According to DFT (r2SCAN), Bi₄Pt₄ScY₃ in P4̄3m, #215 has a transverse speed of sound in a polycrystal of 2.072 km/s and an elastic Debye temperature of 237.1 K. At the MS2 level, CuS₃Sc₃Se₂ in P6̄2m, #189 (remark: doubtful: it includes the strain energy of another functional's geometry) shows a formation energy of -1.25 eV/atom.